Computed values

formula; case; theory; remark; out-of-plane polar cation–anion displacement δz in cation plane 1 [Å]; out-of-plane polar cation–anion displacement δz in cation plane 2 [Å]; out-of-plane polar cation–anion displacement δz in cation plane 3 [Å]; out-of-plane polar cation–anion displacement δz in cation plane 4 [Å]; out-of-plane polar cation–anion displacement δz in cation plane 5 [Å]; out-of-plane polar cation–anion displacement δz in cation plane 6 [Å]
MFM capacitor at V = 0 (film: Pca21 Hf0.5Zr0.5O2 (111), both electrodes: Ru (0001)); 6 cation planes thick, ordered alloy, hcp Ru strained to fit the film, abrupt single-domain model, polarization counted from cubic fluorite, with Mo in place of the metal of the electrode's first plane at its top interface, polarized away from the top interface, planes counted from the interface that the polarization points away from; r2SCAN+rVV10; not checked against measurements; 0.23; 0.21; 0.21; 0.21; 0.21; 0.26
MFM capacitor of wurtzite-structure Al0.67Sc0.33N (0001) on W(110) and under Al(111), with the electrodes shorted; 8 cation planes thick, ordered alloy with zigzag chains of the rarer cation, bcc W and fcc Al strained to fit the film, abrupt single-domain model, polarized toward the top interface, planes counted from the interface that the polarization points away from; r2SCAN+rVV10; not checked against measurements; 0.53; 0.51; 0.51; 0.51; 0.51; 0.50
MFM capacitor at V = 0 (film: Pca21 Hf0.5Zr0.5O2 (001), both electrodes: Mo (110)); 8 cation planes thick, ordered alloy, bcc Mo strained to fit the film, abrupt single-domain model, polarization counted from cubic fluorite, with V in place of all the outermost cations and 1/2 O added for each outermost cation at its top interface, polarized away from the top interface, planes counted from the interface that the polarization points away from; r2SCAN+rVV10; not checked against measurements; 0.16; 0.24; 0.25; 0.26; 0.26; 0.27